First-principles data

r²SCAN gives Ba3PbW2O6F8 (P1) an atomic volume of 15.5 Å³ per atom.
PET-OMat-S (machine-learned potential) gives MgZn3O4 (Pm) (-0.75% uniaxial strain along [001]) an elastic strain energy of 0.259 meV/atom and a uniaxial tensile stress (negative in compression) of -0.896 GPa.
HSE06+D3(BJ) gives C12H12S4 (P21/c) (at 8 GPa) (remark: doubtful: the cell isn't fully relaxed) a calculated energy band gap of 1.61 eV.
GGA-PBEsol predicts that Nb3FeCu (Fmmm) (-1.5% (001) biaxial strain) has an atomic volume of 15.4 Å³ per atom.